Computed values

[RPA@PBEsol//r²SCAN+rVV10] aniline adsorbed on bare cubic TaN(100), distorted, coverage 0.65 per nm², intact (remark: not checked against measurements; the program warned about an electronic state; the thin slab distorts; the surface is metastable, as it has a lower form): adsorption energy (negative if bound) = -2.00 eV
[RPBE-D3//r²SCAN+rVV10] SiH2/m-HfO2(-111) (clean surface), intact molecule, surface coverage 0.76 nm^-2 (remark: not checked against measurements; a bond of the surface opens): adsorption energy (negative if bound) = -1.52 eV
[optB88-vdW//rev-vdW-DF2] WCl3 adsorbed on Si-terminated t-WSi2(112) (remark: the same calculation in rev-vdW-DF2 missed its lab check): adsorption energy E_ads (negative = bound) = -5.13 eV, formation energy relative to W(s), HCl(g) and H2(g) = -3.47 eV
[HSE06-D3//r²SCAN+rVV10] HfCl4 adsorbed at a fluorinated α-Al2O3(1-102) surface carrying 8.2 singly coordinated and 8.2 bridging F atoms per nm², intact molecule, surface coverage 0.82 nm^-2 (remark: not checked against measurements; partly dissociated, with a bond stretched by over 18%; the surface is metastable, as it has a lower form; at best metastable, as a reacted form is lower in r2SCAN+rVV10; a bond of the surface opens): adsorption energy (negative if bound) = -1.86 eV
[HSE06-D3//r²SCAN+rVV10] trimethyl(pyrrolidino)silane adsorbed on bare α-MoO3(010), coverage 0.77 per nm², intact (remark: not checked against measurements; the program warned about an electronic state; the gap nearly closes, so it's sensitive to the cell and method; at best metastable, as a reacted form is lower in r2SCAN+rVV10): adsorption energy (negative if bound) = -0.62 eV
[ωB97M-V//r²SCAN+rVV10] AlMe2Cl adsorbed on α-cristobalite SiO2(101) with 4.9 F per nm², intact molecule, surface coverage 0.61 nm^-2 (remark: not checked against measurements; counts from the monomer, though the vapour can be largely dimers): adsorption energy (negative if bound) = -0.64 eV
[ωB97M-V//r²SCAN+rVV10] SiH4 adsorption on AlN(10-10) bearing Al–NH2 and N–H terminations, one per top atom, intact molecule, surface coverage 1.08 nm^-2 (remark: not checked against measurements): adsorption energy (negative if bound) = -0.29 eV
[RPBE//rev-vdW-DF2] PF3(ads) on N-precovered Ru(0001) with an N areal density of 3.8 × 10^14 cm⁻², in-plane cell area 1.59 nm² (remark: the same calculation in rev-vdW-DF2 missed its lab check on clean surfaces): adsorption energy E_ads (negative = bound) = -0.97 eV